Relaxed structures from a DFT study of the recoil ejection of HfBr from the surface of amorphous HfO2 with 6.7 OH per nm², then modified (OH replaced by Br: 1.7 per nm²)

They can include metastable forms, forms that only their symmetry keeps from distorting, and reference structures, such as a clean host or a free molecule. Many lattices were held, and may come from another functional. Learned potentials proposed many of the starting structures, and made any amorphous part.

A slab (2 Br, 12 H, 28 Hf and 61 O atoms), relaxed in r2SCAN with the first 49 atoms held:
103
Lattice="11.0452 0 0 -0.3012 10.8186 0 0 0 27.5" pbc="T T F"
H 3.936 6.808 2
O 4.147 7.473 2.655
H 0.503 1.544 3.021
H 2.618 3.776 3.006
O 1.034 0.885 3.479
O 1.971 3.436 3.627
H 6.892 8.544 3.691
O 1.544 9.102 3.869
O 9.528 8.735 4.066
Hf 3.057 7.979 4.209
H 4.377 10.627 4.22
O 2.018 6.307 4.3
O 4.565 9.685 4.311
O 6.901 8.257 4.61
Hf -0.088 9.996 4.558
O 10.165 4.413 4.75
Hf 2.333 1.742 4.914
O 4.261 1.958 4.916
Hf 1.026 4.792 4.981
H 6.879 6.044 4.958
O 9.872 0.572 5.287
O 6.962 5.309 5.578
O 7.571 2.533 5.751
Hf 8.725 8.243 5.782
O 1.72 0.124 5.932
Hf 5.617 9.168 6.042
O 1.548 3.061 6.13
Hf 8.717 4.309 6.109
O 3.958 7.954 6.117
Hf 5.618 2.347 6.356
O 9.403 6.454 6.389
O 10.53 9.066 6.431
O 5.564 0.263 6.567
Hf 8.797 1.012 6.78
O 7.66 9.826 6.836
O 0.983 5.385 6.872
O 5.046 4.194 6.951
O 6.887 7.56 6.973
O 9.74 2.813 7.215
Hf 6.206 5.764 7.69
O 1.466 8.172 7.661
Hf 0.733 10.249 7.7
Hf -0.152 6.857 7.828
Hf 0.517 3.438 7.92
O 7.726 4.499 7.956
O 4.279 2.079 8.061
O 6.846 1.814 8.203
Hf 3.387 7.977 8.179
O 5.192 9.052 8.168
O 10.011 0.168 8.208
O 4.162 6.156 8.343
O 0.997 1.498 8.372
O 10.323 5.068 8.644
O 2.758 10.195 8.559
Hf 5.271 0.355 8.656
Hf 4.055 3.955 8.822
O 9.369 8.087 8.801
Hf 7.326 8.709 8.784
O 2.059 4.071 9.163
O 6.738 6.853 9.404
Hf 7.425 3.19 9.573
O 5.805 4.389 9.597
O 6.728 10.443 9.617
O 0.429 9.849 9.752
Hf 10.724 1.034 9.965
O 0.411 6.885 9.99
O 8.823 1.765 10.146
O -0.045 3.128 10.203
O 2.954 8.155 10.264
O 4.425 0.195 10.483
O 3.816 2.767 10.584
Hf 10.321 5.112 10.627
Hf 2.299 10.174 10.635
Hf 10.009 8.541 10.702
O 8.331 4.685 10.769
O 6.441 1.94 10.919
O 7.865 8.526 10.91
O 1.507 1.191 11.068
Hf 1.904 3.234 11.055
O 3.44 5.291 11.173
Hf 7.46 6.5 11.214
O 9.487 10.452 11.246
Hf 7.851 0.412 11.309
Hf 2.043 6.713 11.347
O 9.489 6.761 11.646
O 0.922 4.966 11.796
Hf 4.729 1.61 11.949
O 0.926 8.583 12.002
O 6.043 6.123 12.51
O 3.35 0.035 12.647
O 6.206 0.129 12.626
O 3.033 3.091 12.915
Hf 4.458 5.073 12.886
H 0.859 8.797 12.943
O 5.553 3.302 13.008
H 6.525 3.259 13.104
H 5.591 10.141 13.052
O 3.022 6.759 13.159
H 2.644 0.303 13.251
Br 8.786 1.964 13.366
H 2.693 3.039 13.82
H 2.866 7.002 14.079
Br 4.084 5.048 15.467
